First-principles data

| Formula | System | Functional | Remark | Result |
|---|---|---|---|---|
| Mg5 cluster adsorbed on Si(111) with 1 ML H (H to top Si atom ratio of 1:1) | energetically preferred 3D or upright adsorption geometry | r2SCAN+rVV10 | - | shortest Mg-Mg distance within the cluster 2.97 Å; shortest distance to a surface H atom 2.42 Å; net Bader charge on the cluster 0.39 e; net Hirshfeld spin moment on the cluster 0.0 μB; adhesion energy against the free cluster frozen in this shape (positive if bound) 0.50 eV |
| 4-atom Mg cluster on the bare α-Al2O3(0001) surface | energetically preferred 3D or upright adsorption geometry | r2SCAN+rVV10 | - | shortest Mg-Mg distance within the cluster 2.93 Å; shortest distance to a surface O atom 1.98 Å; net Hirshfeld spin moment on the cluster 0.3 μB; adhesion energy against the free cluster frozen in this shape (positive if bound) 6.60 eV |
| magnesium cluster (n = 6) on a graphene support | energetically preferred 3D or upright adsorption geometry | r2SCAN+rVV10 | - | shortest Mg-Mg distance within the cluster 2.92 Å; shortest distance to a surface C atom 2.67 Å; net Hirshfeld spin moment on the cluster 1.0 μB; adhesion energy against the free cluster frozen in this shape (positive if bound) 1.21 eV |
| Mg_2 cluster supported on a WSe2 monolayer | energetically preferred 3D or upright adsorption geometry | r2SCAN+rVV10 | the heaped form may be barely stable, or a saddle | shortest Mg-Mg distance within the cluster 3.21 Å; shortest distance to a surface Se atom 2.88 Å; net Bader charge on the cluster 0.76 e; net Hirshfeld spin moment on the cluster 0.0 μB; adhesion energy against the free cluster frozen in this shape (positive if bound) 0.50 eV |